First-principles data

Calculations on ZnAu₅La (I-4m2) with r²SCAN yield a theoretical band gap of 0.00 eV.
Calculations on V₃AlO₉ (C2/c) with r²SCAN yield a theoretical band gap of 2.74 eV.
With r²SCAN, we obtain for SnRhMg₃ (Cmcm) a theoretical band gap of 0.00 eV.
With HSE06, we obtain for Be₂SrP₂ (I4/mmm) a theoretical band gap of 1.31 eV.
With r²SCAN, we obtain for ordered Sr₀.₅Ca₀.₅O₂ (C2/m) a theoretical band gap of 3.55 eV.
Measurements on ZrSe2 (P-3m1) find a band gap of 1.1 eV (1T). With DD-RSH-CAM with spin-orbit coupling, we obtain for 1T-ZrSe₂ (P-3m1) a theoretical band gap of 0.84 eV.
Calculations on CaSr₂F₆ (P-3m1) with HSE06 yield a theoretical band gap of 9.02 eV.
Calculations on spinel Ga₂MgO₄ with HSE06 yield a theoretical band gap of 5.11 eV.
Calculations on In₁₆BeCd₇Br₃₂ (C2/m) with HSEsol yield a theoretical band gap of 2.48 eV.
With HSE06, we obtain for Ge₅As₂Te₈ (P-3m1) a theoretical band gap of 0.25 eV.
Calculations on ZnHg₂S₃ (Cmc2₁) with DD-RSH-CAM with spin-orbit coupling yield a theoretical band gap of 1.58 eV.
Calculations on sanbornite (BaSi₂O₅) with HSE06 yield a theoretical band gap of 6.67 eV.
With r²SCAN, we obtain for Pd₈YCaB₂ (P6/mmm) a theoretical band gap of 0.00 eV.
Calculations on ordered Rb₀.₇₅Na₀.₂₅O₂ (I-42m) with HSE06 yield a theoretical band gap of 2.53 eV.
Calculations on ordered Mg₀.₅Cd₀.₅Te₀.₅Se₀.₅ (R3m) with HSE06 yield a theoretical band gap of 1.80 eV.
Calculations on monoclinic TaLaO₄ with DD-RSH-CAM with spin-orbit coupling yield a theoretical band gap of 6.12 eV.
Calculations on Y4CdS2 (Cmcm) with r²SCAN+rVV10 yield a theoretical band gap of 0.00 eV.
Calculations on Zn₂Pt₂Ba₃As₄ (C2/m) with r²SCAN yield a theoretical band gap of 0.00 eV.
In the lab, AgSbTe2 (rocksalt, Fm-3m) shows a band gap of 0.01 eV. Calculations on L11 AgSbTe₂ with HSE06 yield a theoretical band gap of 0.00 eV.
Calculations on CuCaSr (Cmcm) with HSE06 yield a theoretical band gap of 0.00 eV.
With HSEsol, we obtain for ordered MgSnSb₁.₈₇₅As₀.₁₂₅ (C2) a theoretical band gap of 1.02 eV.
Calculations on Ba2SbH (P4/nmm) with HSE06 yield a theoretical band gap of 1.19 eV.
With r²SCAN+U, we obtain for Mo₁₁W₁₂SnO₄₈ (Cmmm) a theoretical band gap of 0.07 eV.
With r²SCAN+U, we obtain for monoclinic double perovskite WCoSr₂O₆ a theoretical band gap of 2.64 eV.